First-principles data

PBEsol run on MoGeSi (I4mm), +3% biaxial strain in the (001) plane finished: energy relative to the unstrained structure = 32.75 meV/atom, average in-plane stress (σxx + σyy)/2 (tensile > 0) = 11.89 GPa
PBEsol run on Ti₃NbO₈ (C2/m, monoclinic), -2.4% equibiaxial strain in (100) finished: energy relative to the unstrained structure = 11.55 meV/atom, average in-plane stress (σxx + σyy)/2 (tensile > 0) = -6.976 GPa
SevenNet-0 (machine-learned potential) run on Si₂SnGe (P31m, trigonal), biaxially strained by -3% in the (0001) plane, cell otherwise fixed finished: energy relative to the unstrained structure = 19.55 meV/atom, average in-plane stress (σxx + σyy)/2 (tensile > 0) = -4.599 GPa
GFN1-xTB (tight binding) run on WC-type VN, under uniaxial strain of +3% in the [11̄00] direction finished: energy relative to the unstrained structure = 6.735 meV/atom, stress along the uniaxial loading direction (positive for tension) = 7.827 GPa
r²SCAN+rVV10 run on Cd₂AsI (P3m1, trigonal), applied [0001]–[11̄00] shear of +4.5% finished: energy relative to the unstrained structure = 0.564 meV/atom, stress in shear = 0.099 GPa
SevenNet-l3i5 (machine-learned potential) run on PbCrO₄ (Cmmm, orthorhombic), +0.5% equibiaxial strain in (001) finished: energy relative to the unstrained structure = 0.279 meV/atom, average in-plane stress (σxx + σyy)/2 (tensile > 0) = 0.751 GPa
Tersoff (force field) run on alpha-GaN, +0.75% equibiaxial strain in (0001) finished: energy relative to the unstrained structure = 1.670 meV/atom, average in-plane stress (σxx + σyy)/2 (tensile > 0) = 3.108 GPa
PET-OMAD-S (machine-learned potential) run on TiS (P6̄m2, hexagonal), [0001] axis strained by +2%, remaining dimensions unchanged finished: energy relative to the unstrained structure = 5.944 meV/atom, stress along the uniaxial loading direction (positive for tension) = 6.464 GPa
PET-OMat-S (machine-learned potential) run on HfNbO4 (R-3m), -1% biaxial strain in the (0001) plane finished: energy relative to the unstrained structure = 2.570 meV/atom, average in-plane stress (σxx + σyy)/2 (tensile > 0) = -3.828 GPa
PET-OMat-S (machine-learned potential) run on GaIn₃N₄ (Pm, monoclinic), under uniaxial strain of +1.6% in the [010] direction finished: energy relative to the unstrained structure = 2.002 meV/atom, stress along the uniaxial loading direction (positive for tension) = 2.627 GPa
rigid-ion Morse (force field) run on Sc₄ZnMgO₈ (F4̄3m, cubic), under uniaxial strain of +2.4% in the [001] direction finished: energy relative to the unstrained structure = 3.466 meV/atom, stress along the uniaxial loading direction (positive for tension) = 3.996 GPa
PBEsol run on Ti₃SrBa₂O₉ (Cmm2, orthorhombic), -2.4% equibiaxial strain in (010) finished: energy relative to the unstrained structure = 14.35 meV/atom, average in-plane stress (σxx + σyy)/2 (tensile > 0) = -7.974 GPa
PET-OMat-S+D3(BJ) (machine-learned potential) run on Ga2TeSe, sheet, +4.5% uniaxial strain along a shortest lattice vector, other dimensions held finished: energy relative to the unstrained structure = 12.73 meV/atom, σ2D (uniaxial, tensile positive) = 2.547 N/m
PBE run on rutile SnO₂, +1% equibiaxial strain in (001) finished: energy relative to the unstrained structure = 1.717 meV/atom, average in-plane stress (σxx + σyy)/2 (tensile > 0) = 2.529 GPa
GFN1-xTB (tight binding) run on Ru6Ir (P-3m1), +0.8% biaxial strain in the (10-10) plane finished: energy relative to the unstrained structure = 2.913 meV/atom, average in-plane stress (σxx + σyy)/2 (tensile > 0) = 3.501 GPa
spline MEAM (force field) run on R8 Si (R3̄, rhombohedral), +2% equibiaxial strain in (0001) (remark: doubtful: this method may have relaxed the cell to another structure than the given one) finished: energy relative to the unstrained structure = 12.36 meV/atom, average in-plane stress (σxx + σyy)/2 (tensile > 0) = 4.788 GPa